[PBEsol ΔSCF on r2SCAN+rVV10 geometries] bare, unpassivated amorphous Al₂O₃, surface Al atom (bonded to 4 O, and to O of the adsorbate; 1.1 Å below the adsorbate-free surface's top heavy atom) beside intact adsorbed acetic acid, adsorbed at an areal density of 0.90/nm² (remark: one small patch, and a learned potential made the glass; its calibration, in a metal, may not carry over; at best metastable, as a reacted form is lower): E_B(Al 2p3/2) (adsorbate-free surface E_vac = 0, calibrated to one experimental line) = 80.14 eV